SiO₂ (amorphous, surface OH: 4.1 nm⁻²), band of the N-C stretch of CH3 bonded to N (mixed with the N-C stretch of CH2 bonded to C and N; the higher in wavenumber of 2 such; one mode per cell) at the reacting site before the step (O)2Hf(NEtMe)2* + H2O → (O)2Hf(NEtMe)(OH)* + HNEtMe (earlier: Hf(NEtMe)4 binds at O-H and loses NEtMe as HNEtMe, then the grafted group loses NEtMe as HNEtMe to another O-H), slab model with a cell area of 1.5 nm² by GGA-PBEsol (remark: not checked against measurements; one small patch, and a learned potential made the glass) → out-of-plane IR intensity per cell 16 km/mol